Calculated properties

MgZnS2 [P-4m2]
functional: Kwant, on bands from HSE06 with spin-orbit coupling
remark: or more
tunnelling resistance at zero bias: 5 log₁₀ of Ω cm²

tetragonal silica (SiO2) [I-42d]
functional: Kwant, on bands from HSE06 with spin-orbit coupling
remark: or more
tunnelling resistance at zero bias: 5 log₁₀ of Ω cm²